{"compound": "Pd2Si", "space_group": "P31m", "system": "W substituting for Si (site 2 of 2), 1 in 9", "method": "optB88-vdW", "density of states within about 0.4 eV of the Fermi energy [states/eV per atom]": 0.250}
{"compound": "Ni3C", "space_group": "R-3c", "method": "HSE06 hybrid DFT", "density of states within about 0.4 eV of the Fermi energy [states/eV per atom]": 0.356}
{"compound": "BiIn₅Ag₂Ni₂", "space_group": "No. 156", "system": "Pb(In) center (6-fold site), 1 of 15 replaced", "method": "r2SCAN meta-GGA", "density of states within about 0.4 eV of the Fermi energy [states/eV per atom]": 0.415}
{"compound": "Sc3Se", "space_group": "P1", "system": "neutral C interstitial, 32-atom cell", "method": "r2SCAN+SOC", "density of states within about 0.4 eV of the Fermi energy [states/eV per atom]": 0.969}